| Compound | Symmetry | Functional | Remark | Result |
|---|---|---|---|---|
| Mg2SnGeSe6 | No. 146 | SevenNet-l3i5 (machine-learned potential) | - | formation energy -0.55 eV per atom |
| LuInSi2O7 | No. 5 | DFT (LDA) | doubtful: it includes the strain energy of another functional's geometry | formation energy -3.10 eV per atom |
| Ni2CuAl | P4/mmm | LAK | doubtful | mean Fermi velocity 4.544 10⁵ m/s |
| YZrAl4 | No. 216 | DFT (LDA) | - | density of states within about 0.2 eV of the Fermi level 0.384 states/eV per atom |